Computed values

Task: estimate the RPBE + transition-state theory with a kT/h prefactor result for a normal Si-O bond close to the Si(001)/SiO₂ interface (0.7 Å into the amorphous SiO2 from interface 1, total charge 0, reaction: among the atoms of Si-O + HCl, a step that breaks Cl-H and forms Si-Cl and O-H) (remark: one path at one site in one model; a more direct path may be much lower; not checked against measurements).
Answer: log10 of the zero-point-corrected forward rate per second (at 125 °C) -10.0 and log10 of the zero-point-corrected forward rate per second (at 400 °C) -0.4